Calculated properties

crystal  symmetry  case  method  remark  b(¹⁹⁵Pt) (A∥ = a_iso + 2b) [MHz]
germanium  -  Pt_Ge, at the measured lattice, charge +1, spin 1/2, about C3v symmetry, nucleus: Pt with 4 Ge at 2.41 Å, part of the defect and with the most spin  HSE06 hybrid DFT  transition-metal guests' couplings missed their lab check; sensitive to the k-mesh; rough, as it's sensitive to the k-mesh; the orbital term is left out, and may be large  256
HfZrO4  Pc  Pt on Hf's site, polar orthorhombic phase, Hf and Zr in alternate (001) planes, charge -1, spin 1/2, about C1 symmetry, nucleus: Pt with 5 O at 2.02 to 2.20 Å, part of the defect and with the most spin  HSE06 hybrid DFT  transition-metal guests' couplings missed their lab check; the orbital term is left out, and may be large  231